{"compound": "AlGa2P3", "system": "thin (010)-oriented layer, t_film ≈ 12 Å, surface ∥ parent {110}_cubic, outermost P → Sb", "method": "PBE", "ionization energy [eV]": 4.26}
{"compound": "zinc-blende BP", "system": "(110)-oriented surface, 8.0 Å thick", "method": "PBEsol+D3(BJ)", "ionization energy [eV]": 5.65}
{"compound": "S8SiSn3", "system": "two-dimensional crystal", "method": "optB86b-vdW", "ionization energy [eV]": 6.68}
{"compound": "AgAsO2", "space_group": "C2", "system": "(001) surface, 18.9 Å film", "method": "PBEsol", "ionization energy [eV]": 5.18}
{"compound": "ScHO2", "space_group": "Cmc21", "system": "sheet, 2 layers", "method": "LDA", "ionization energy [eV]": 5.57}
{"compound": "TeCrO6", "space_group": "Pm", "system": "sheet, 1 layer", "method": "PBE+D3(BJ)", "remark": "doubtful", "ionization energy [eV]": 7.95}
{"compound": "O6Pb2TiZr", "space_group": "Amm2", "system": "(010)-oriented surface, 12.0 Å thick", "method": "PBEsol", "ionization energy [eV]": 5.49}
{"compound": "In2SeTe", "system": "two-dimensional crystal", "method": "PBEsol", "remark": "doubtful", "ionization energy [eV]": 5.33}
{"compound": "SSeZn2", "space_group": "R3m", "system": "(11-20)-oriented surface, 7.8 Å thick", "method": "PBE+D3(BJ)", "ionization energy [eV]": 5.84}
{"compound": "MgO3Si", "space_group": "C2/m", "system": "(100)-oriented surface, 15.5 Å thick", "method": "PBEsol", "ionization energy [eV]": 6.55}
{"compound": "HgMgO2", "space_group": "P3m1", "system": "(11-20)-oriented surface, 8.4 Å thick", "method": "PBE", "ionization energy [eV]": 5.49}
{"compound": "Ga2TeSe", "space_group": "R3m", "system": "sheet, 1 layer", "method": "r²SCAN+D3(BJ)", "remark": "doubtful", "ionization energy [eV]": 5.35}